DFT results

Ta$_2$LuTlO$_8$ in C2 was studied in r²SCAN, where its heat of formation equals -2.80 eV/atom. VCuRb$_2$S$_4$ in C2 was studied in r2SCAN+rVV10, where its net magnetization equals 0.00 μB per atom.